DFT results

Calculations on Hg_Ga in Ga4Pt4Ca3 (No. 121) (on 1 of 12 sublattice sites) with r2SCAN yield a density of states N(E) averaged over approximately EF ± 0.4 eV of 0.338 states/eV per atom.
With PBEsol, we obtain for WGe2 (No. 139) a density of states N(E) averaged over approximately EF ± 0.4 eV of 0.273 states/eV per atom.
With r2SCAN, we obtain for v_Sr^0 (site 2 of 2) in ZnRhSr2 (No. 160) (supercell of 28 atoms) a density of states N(E) averaged over approximately EF ± 0.4 eV of 0.563 states/eV per atom.
Calculations on PtTi3Se6 (No. 148) with r2SCAN (remark: doubtful: the average over energy may be far from the value at the Fermi level itself, and can even change the other way) yield a density of states N(E) averaged over approximately EF ± 0.4 eV of 0.505 states/eV per atom.
Calculations on Hf_Al in B2 AlNi (No. 221) (3.12% Hf substitution) with rev-vdW-DF2 yield a density of states N(E) averaged over approximately EF ± 0.4 eV of 0.427 states/eV per atom.
Calculations on a neutral Te interstitial in Sc4P3Te (P63/mmc) (48-atom cell) with LDA yield a density of states N(E) averaged over approximately EF ± 0.4 eV of 0.308 states/eV per atom.
With r2SCAN, we obtain for v_Ni^0 (next to 4 Au, 4 In and 3 Ni) in In2AuNi2 (No. 156) (supercell of 30 atoms) a density of states N(E) averaged over approximately EF ± 0.4 eV of 0.550 states/eV per atom.
With PBEsol, we obtain for Ga_Y^0 in Ga7PdY2 (No. 115) (supercell of 30 atoms) a density of states N(E) averaged over approximately EF ± 0.4 eV of 0.305 states/eV per atom.
With LDA, we obtain for Sb_Zn in ZnTi2N (No. 194) (on 1 of 8 sublattice sites) a density of states N(E) averaged over approximately EF ± 0.4 eV of 0.495 states/eV per atom.
Calculations on TeSe (No. 19) with PBEsol+D3(BJ) (remark: doubtful) yield a density of states N(E) averaged over approximately EF ± 0.4 eV of 0.408 states/eV per atom.
Calculations on Ge substituting for C (next to 4 Sn) in SnSi3C (Imm2) (1 in 10) with HSE06 yield a density of states N(E) averaged over approximately EF ± 0.4 eV of 0.036 states/eV per atom.
With r2SCAN, we obtain for Pd9MnSc2 (No. 123) a density of states N(E) averaged over approximately EF ± 0.4 eV of 0.709 states/eV per atom, a degree of spin polarisation around EF of -2.52 % and a maximum local spin moment of 4.213 Bohr magnetons.